First-principles data

According to HSE06, SnSi2O6 [C222, no. 21] (C222-ordered, unlike-pair fraction 33%) (remark: doubtful: it includes the strain energy of another functional's geometry) has an energy relative to the C222 order with 67% unlike pairs of 26.15 meV/atom.